Calculated properties

compound	system	theory	remark	energetically favoured charge state with E$_{F}$ at the top of the In$_{0.5}$Ga$_{0.5}$As valence band [e]	equilibrium charge state with E$_{F}$ at the conduction band edge of In$_{0.5}$Ga$_{0.5}$As [e]
a Ga vacancy near the interface of Al2O3 on In0.5Ga0.5As(110)	1.0 Å into the In0.5Ga0.5As from interface 1, the upper (110) face of In0.5Ga0.5As against Al2O3, at a site bonded to 3 As + 1 O	r²SCAN	one site in one model; shallow levels aren't counted; the defect moves or rebonds away from this site; includes a wider rearrangement of the stack	1	-1